Within BEEF-vdW, CsSrH2F (P4/mmm) (at 1 GPa) is found to have a calculated energy gap of 3.06 eV.